First-principles data

With SCAN, we obtain for monoclinic W<sub>4</sub>GeP<sub>3</sub> (space group #6) a density of 12.77 g/cm³ and a states at Fermi level of 0.46 per eV per atom.
Calculations on Zr3Pt3Sb4 (space group I-43d) (compare: mixture) with LDA against the same mixture yield an energy in LDA above the mixture of its competing phases of 15 meV per atom.
Calculations on tetragonal PbSi<sub>17</sub>O<sub>36</sub> (space group #82) with r2SCAN yield a formation energy of -2.87 eV/atom.
Calculations on monoclinic Ni<sub>2</sub>GeSi (space group #11) with r2SCAN yield a volume of 12.6 Å³/atom.
Calculations on the (21-2) face of monoclinic Ni<sub>2</sub>IrPt<sub>2</sub>Cu<sub>9</sub>Ga<sub>2</sub> (space group #10) with RPBE yield an adsorption energy of C by RPBE of 2.66 eV.
Calculations on the (111) surface of Hf2MnIr (space group P4/mmm) (no spin) with r2SCAN yield a surface energy of 2.46 J/m2.
Calculations on needle-like SrHfSe<sub>3</sub> with r2SCAN+rVV10 yield a density of 6.41 g/cm³, an energy above competing phases of 25 meV/atom and a cohesive energy of 5.21 eV/atom.
With r2SCAN+rVV10, we obtain for rhombohedral B<sub>2</sub>AsP (space group #160) a bulk modulus of 157 GPa.